First-principles data

crystal; symmetry; system; theory; remark; net moment [μB/atom]
La2ZnIrO6; P21/c; -; vdW-DF-C09; -; 0.1
USbS; P4/nmm; (100) surface, 8.0 Å film; PBEsol; -; 0.8
VCoAs; Pnma; -; r2SCAN; -; 0.3
(100) FeRhPd surface; P4/nmm; d_slab = 6.7 Å; TM; -; 1.3
Ba₂Sr₂Ir₂O₉; P3̄m1; -; HSE06; -; 0.3
(110) MnPdAl₂ surface; P4/mmm; d_slab = 4.0 Å; PBEsol; -; 0.8
HoSI; Pmmn; 2D slab, 1 layer thick; LDA (VWN); -; 1.3
(112̄0) IrCo₄Pt surface; P3̄m1; d_slab = 7.8 Å; HSE06; -; 1.5
(001) Ti₅VIr₆ surface; Immm; d_slab = 12.1 Å; vdW-DF-cx; -; 0.1
(110) Fe₅Al₄Si surface; P4/mmm; d_slab = 6.0 Å; PBEsol; -; 0.7
(101) TiCo₅Al₄ surface; P4/mmm; d_slab = 11.2 Å; PBEsol; doubtful: the cells may be in different spin or electronic states, so their differences needn't come from the stated change; 0.1
CrTaC2; P4/mmm; (110) surface, 6.5 Å film; LDA; doubtful; 0.0
FeAs; -; (001) film, about 9 Å thick, with P for the outermost As; HISS; -; 1.1
Ti₃Ir₂CoGa₂Al; Amm2; -; PBEsol; -; 0.0
(010) WVO₄ surface; Pbcn; d_slab = 16.6 Å; HSE06; "not the ground state; doubtful: the cells may be in different spin or electronic states, so their differences needn't come from the stated change"; 0.4
B2 ErZn; Pm-3m; (110) surface, 9.9 Å film; PBEsol; -; 1.2